DFT results

formula & symmetry & theory & result \\
\hline
La$_{2}$MgNi$_{2}$ intermetallic & Immm & DFT-r2SCAN & magnetisation μ$_{0M}$ 0.031 T; spin polarization P at the Fermi energy 5 % \\
Pd$_{3}$PtAu$_{2}$ intermetallic & P4/mmm & DFT-r2SCAN & magnetisation μ$_{0M}$ 0.13 T; spin polarization P at the Fermi energy -43 % \\
V$_{3}$Rh$_{3}$Ir$_{2}$ intermetallic & Immm & DFT-r2SCAN & magnetisation μ$_{0M}$ 0.19 T; spin polarization P at the Fermi energy 11 % \\
cobalt chromium ruthenium oxide (CoCrRuO$_{6}$) & P4$_{2}$nm & r2SCAN+U & magnetisation μ$_{0M}$ 0.41 T; spin polarization P at the Fermi energy 31 % \\
Sr2CrO4 & Pna21 & r2SCAN+U & magnetisation μ$_{0M}$ 0.22 T \\
Zr18Co5Sn4 & Pm & DFT-r2SCAN & magnetisation μ$_{0M}$ 0.076 T; spin polarization P at the Fermi energy 11 % \\
K$_{2}$EuIO$_{6}$ & Fm$\bar{3}$m & DFT-r2SCAN & magnetisation μ$_{0M}$ 0.48 T \\
AcH$_{2}$F$_{6}$ & C2/m & DFT-r2SCAN & magnetisation μ$_{0M}$ 0.10 T \\
Zr$_{6}$Co$_{7}$Al$_{16}$ intermetallic & Fm$\bar{3}$m & DFT-r2SCAN & magnetisation μ$_{0M}$ 0.20 T; spin polarization P at the Fermi energy -36 % \\
thallium magnesium iron chloride (TlMgFe$_{2}$Cl$_{8}$) & P$\bar{1}$ & r2SCAN+U+rVV10 & magnetisation μ$_{0M}$ 0.36 T; spin polarization P at the Fermi energy -100 % \\
Fe$_{2}$Ni$_{3}$Pd$_{2}$ intermetallic & C2/m & DFT-r2SCAN & magnetisation μ$_{0M}$ 1.22 T; spin polarization P at the Fermi energy -64 % \\
cesium cadmium zinc fluoride (Cs$_{2}$Cd$_{3}$ZnF$_{12}$) & R$\bar{3}$m & DFT-r2SCAN & magnetisation μ$_{0M}$ 0.071 T; spin polarization P at the Fermi energy -94 % \\
Rb4La3CeSe8 & R-3m & r2SCAN+rVV10 & magnetisation μ$_{0M}$ 0.022 T \\
strontium lanthanum nickel oxide (SrLaNiO$_{4}$) & I4mm & r2SCAN+U & magnetisation μ$_{0M}$ 0.13 T; spin polarization P at the Fermi energy 100 % \\
CaRhSbO$_{6}$ & P$\bar{3}$1c & DFT-r2SCAN & magnetisation μ$_{0M}$ 0.20 T; spin polarization P at the Fermi energy -100 % \\
barium europium molybdenum oxide (Ba$_{3}$Eu$_{2}$MoO$_{9}$) & C2/m & DFT-r2SCAN & magnetisation μ$_{0M}$ 0.58 T \\
V$_{2}$SeS$_{3}$ & Pm & r2SCAN+rVV10 & magnetisation μ$_{0M}$ 0.22 T; spin polarization P at the Fermi energy 79 % \\
NiRh$_{6}$Pt intermetallic & P4/mmm & DFT-r2SCAN & magnetisation μ$_{0M}$ 0.44 T; spin polarization P at the Fermi energy -3 % \\
barium chromium nitride (BaCrN$_{3}$) & P2$_{1}$/m & DFT-r2SCAN & magnetisation μ$_{0M}$ 0.16 T; spin polarization P at the Fermi energy 100 % \\
iron boride (Fe$_{3}$B$_{2}$) & Immm & DFT-r2SCAN & magnetisation μ$_{0M}$ 1.80 T; spin polarization P at the Fermi energy -40 % \\
Co$_{3}$F$_{8}$·2H$_{2}$O & P$\bar{1}$ & r2SCAN+U & magnetisation μ$_{0M}$ 0.20 T \\
Y$_{3}$IrSn$_{2}$ intermetallic & Pnma & DFT-r2SCAN & magnetisation μ$_{0M}$ 0.016 T; spin polarization P at the Fermi energy 19 % \\
NaLi2TiBr6 & P1 & r2SCAN+U+rVV10 & magnetisation μ$_{0M}$ 0.047 T \\
MoMn2Pt9 & P4/mmm & DFT-r2SCAN & magnetisation μ$_{0M}$ 0.68 T; spin polarization P at the Fermi energy 16 % \\